Computed values

[r2SCAN+rVV10] SiTe₄Zr (Cmc2₁): calculated direct gap Eg,dir with spin-orbit coupling included = 0.50 eV
[r2SCAN+U+rVV10 shifted to the HSE06 gap] Br₈Fe₂Ni (C2/m): refractive index nb at 589 nm = 2.09, refractive index at 14° from [001] at a wavelength of 589 nm = 2.28, refractive index at 589 nm for light polarized at 16° to a = 2.36
[r2SCAN+rVV10 shifted to the HSE06 gap] Br₂CdFIn (P2₁/m): n(0) = 2.03, electronic part of the relative permittivity (εel) = 4.12, refractive index at 589 nm = 2.12, long-wavelength Δn = 0.104, birefringence value (Δn) at λ = 589 nm = 0.141, Abbe no. = 15
[DFT-r2SCAN] EuIrSi₃ (I4mm): maximum local spin magnetic moment μ_spin within a sphere = 6.66 Bohr magnetons
[DFT-HSE06] C₃H₅CuIN₃S (P2₁/c): calculated minimum direct energy gap = 3.76 eV, calculated electronic band gap Eg with SOC included = 3.67 eV, calculated direct gap Eg,dir with spin-orbit coupling included = 3.70 eV
[r2SCAN+rVV10] PtC₄N₂H₁₆Cl₆ (Immm): N 2p electron count per atom (filled states) = 3.5, mean energy of the filled nitrogen 2p states measured from the valence band edge = -6.90 eV, H 1s electron count per atom (filled states) = 0.6, mean energy of the filled hydrogen 1s states measured from the valence band edge = -5.08 eV, Pt 5d electron count per atom (filled states) = 8.0, mean energy of the filled platinum 5d states measured from the valence band edge = -3.14 eV
[DFT-r2SCAN] C₂GaNb₃ (P6₃/mmc) (remark: metallic, and in good metals electrons carry most of the heat): electronic thermal conductivity from the Wiedemann–Franz law at 300 K = 11 W/mK, Pugh ratio (K/G) = 1.57, longitudinal speed of sound = 7.23 km s⁻¹, transverse sound velocity = 4.24 km s⁻¹, average sound speed v_avg = 4.71 km s⁻¹, characteristic Debye temperature Θ = 591 K, theoretical minimum κL = 1.6 W/mK
[r2SCAN+rVV10] BaCuPaSe4 (P21/m): mean energy of the filled protactinium 5f states measured from the valence band edge = -1.71 eV, Se 4p electron count per atom (filled states) = 4.7, mean energy of the filled selenium 4p states measured from the valence band edge = -3.00 eV